Calculated properties

AlInP₂ (P-4m2), Co at an interstitial site (Coᵢ)
functional: r²SCAN
remark: a lower state may be missing
local moment on the Co atom (charge 0, in its PAW sphere): 1.04 μB